DFT results

Within r2SCAN with spin-orbit coupling, Zn5SbTe3Br [#1] is found to have a r2SCAN spin splitting at the conduction band minimum of 0.000 meV, a Rashba coupling strength αR at the bottom of the conduction band in r2SCAN of 0.04 eV Å and a valley splitting at the valence band maximum (r2SCAN) of 0.000 meV. Ba2Ag3Ge5 [#132] was studied in DFT-r2SCAN, where its average volume per atom equals 23 Å³/atom.